{"compound": "diamond cubic elemental silicon", "system": "vanadium in an interstitial position, charge 0, spin 5/2, about Td symmetry, nucleus: Si with 4 Si at 2.35 to 2.36 Å, 4.51 Å from the atom with the most spin, mean of 12 alike", "method": "PBEsol on HSE06 geometries", "remark": "the ground state is unsure; the isotropic part lacks core polarization", "isotropic part of the ²⁹Si hyperfine tensor [MHz]": -4.69, "axial component b of the ²⁹Si hyperfine tensor (A∥ = a + 2b) [MHz]": -0.06}
{"compound": "β-trisilicon tetranitride", "system": "Ge_N, charge 0, spin 1/2, on the N site with 3 Si at a mean 1.73 Å, about C3h symmetry, nucleus: Si with 4 N at 1.71 to 1.74 Å, 4.4 Å from the atom with the most spin, mean of 6 alike", "method": "DD-PBE0 on HSE06 geometries", "remark": "this charge is never the stable one; the isotropic part lacks core polarization", "isotropic part of the ²⁹Si hyperfine tensor [MHz]": -4.13, "axial component b of the ²⁹Si hyperfine tensor (A∥ = a + 2b) [MHz]": -0.48}
{"compound": "sinoite (disilicon dinitride oxide)", "system": "V_N–B_Si, charge -1, spin 1/2, about C1 symmetry, nucleus: Si with 1 O at 1.62 Å and 3 N at 1.73 to 1.74 Å, 2.91 Å from the atom with the most spin", "method": "hybrid DFT (HSE06)", "remark": "this charge is never the stable one; the isotropic part lacks core polarization", "isotropic part of the ²⁹Si hyperfine tensor [MHz]": -35.5, "axial component b of the ²⁹Si hyperfine tensor (A∥ = a + 2b) [MHz]": -1.86}
{"compound": "alpha-quartz silicon(IV) oxide", "space_group": "P3221", "system": "O_i–C_Si, charge +1, spin 1/2, about C1 symmetry, nucleus: Si with 4 O at 1.61 to 1.62 Å, 3.75 Å from the atom with the most spin", "method": "r²SCAN on HSE06 geometries", "remark": "the isotropic part lacks core polarization", "isotropic part of the ²⁹Si hyperfine tensor [MHz]": -0.60, "axial component b of the ²⁹Si hyperfine tensor (A∥ = a + 2b) [MHz]": -0.29}
{"compound": "4H-carborundum", "space_group": "P63mc", "system": "V_Si–V_C, 4H polytype, charge -1, spin 1/2, on the quasi-cubic site of C and the quasi-cubic site of Si, about Cs symmetry, nucleus: Si with 4 C at 1.84 to 1.90 Å, 1.84 Å from the atom with the most spin", "method": "PBEsol on HSE06 geometries", "remark": "a mean over unlike nuclei or directions; the isotropic part lacks core polarization", "isotropic part of the ²⁹Si hyperfine tensor [MHz]": 18.8, "axial component b of the ²⁹Si hyperfine tensor (A∥ = a + 2b) [MHz]": 0.50}
{"compound": "zincblende Si0.5Ge0.5", "system": "V_Si–B_Si, an ordered alloy, charge -1, spin 1, about Cs symmetry, nucleus: Si with 4 Ge at 2.40 to 2.41 Å, 9.67 Å from the atom with the most spin, mean of 2 alike", "method": "DD-PBE0 on HSE06 geometries", "remark": "the isotropic part lacks core polarization", "isotropic part of the ²⁹Si hyperfine tensor [MHz]": -5.41, "axial component b of the ²⁹Si hyperfine tensor (A∥ = a + 2b) [MHz]": -1.20}